Simulation summary

L12 Fe₃Ge, +2% uniaxial deformation along [001] | SCAN+rVV10 | magnetization M 1.93 Bohr magnetons per atom [lab value: unstrained Fe3Ge (cubic, Pm-3m): saturation moment per atom 1.65 μB]